Simulation summary

We ran HSE06 on substitutional tantalum on the zirconium site in Zr₃Zn₃N (space group Fd3̄m, no. 227) (1/12 substitution) and found that its density of states within about 0.4 eV of the Fermi energy is 0.504 states/eV per atom. When a neutral missing silver atom (site 1 of 2) in Ba₄Ag₂O (space group P2₁/m, no. 11) (28-atom supercell) is calculated with HSE06, the density of states within about 0.4 eV of the Fermi energy is 0.585 states/eV per atom. We ran rVV10 on ThNiAl (101̄0) (space group P6̄2m, no. 189) (6.0 Å thin film) and found that its E_vac − EF is 3.24 eV. We ran LDA on CsRbI₂Cl₁₂ (space group R3̄m, no. 166) and found that its harmonic mean of the directional hole effective masses is 0.585 m_e, its maximum zone-centre vibrational frequency of the computational cell is 276.6 cm⁻¹ and its mixing energy relative to CsICl₆ and RbICl₆ in the R3̄m structure is -0.655 meV/atom. When Zr₄Ag₃ (space group I4/mmm, no. 139) is calculated with PET-MAD-S 1.6 (machine-learned potential), the atomic volume is 20.7 Å³/atom. When Ti₂Ta₂Zn (100) (space group Fmmm, no. 69) (6.9 Å thin film) is calculated with r2SCAN+SOC, the calculated band gap is 0.00 eV. When a film with its surfaces parallel to the (110) planes of Ta₈Zn (with a thickness of about 14 Å) is calculated with PBEsol, the E_vac − EF is 4.91 eV. We ran HSE06 on a neutral missing gold atom in CaAuF₄ (space group I4/mcm, no. 140) (24-atom supercell, referenced to the pure elements) (remark: doubtful: it includes the strain energy of another functional's geometry) and found that its ΔEf is -0.75 eV. We ran HSE06 on substitutional tellurium on the chlorine site in La₂CN₃Cl (space group Cmmm, no. 65) (1/4 substitution) (remark: doubtful) and found that its total spin magnetic moment of the cell is 0.999 μB. When CrRh₂ (101̄0) (space group P6₃/mmc, no. 194) (4.6 Å thin film) is calculated with PBEsol (remark: doubtful), the average nearest-neighbour interatomic distance is 2.440 Å, the film thickness measured between the outermost atomic centers is 3.278 Å and the shortest interatomic distance d_min is 2.395 Å. When a film with its surfaces parallel to the (010) planes of Y₇Pd₂S₂ (thickness t ≈ 15 Å (ordered-cell indices), La substitution at the outermost Y sites) is calculated with PBEsol, the density of states within about 0.2 eV of the Fermi energy is 1.140 states/eV per atom. When Mg₂Ge₂PSb₃ (space group C2, no. 5) is calculated with r2SCAN, the bulk modulus B0 is 50 GPa. We ran r2SCAN+SOC on Ca₃Mg₂Ga (010) (space group Cmmm, no. 65) (16.1 Å thin film) and found that its calculated band gap is 0.00 eV. We ran BEEF-vdW on La₃Zn₂CdGa₉ (space group F222, no. 22) and found that its density of states within about 0.4 eV of the Fermi energy is 0.379 states/eV per atom and its mixing energy relative to LaZnGa₃ and LaCdGa₃ in the I4̄m2 structure is 0.810 meV/atom. When Hf11WO3 (space group P-1) (middle pair) is calculated with PET-MAD-S 1.6 (machine-learned potential) (remark: doubtful: the cell, or its vacuum, may be too small for this result), the defect pairing energy (negative when pairing is favourable) is 0.012 eV. When Mg₂YPd₄Al (101̄0) (space group R3̄m, no. 166) (6.5 Å thin film) is calculated with PET-OMAD-S (machine-learned potential), the γ_surf is 1.34 J m-2.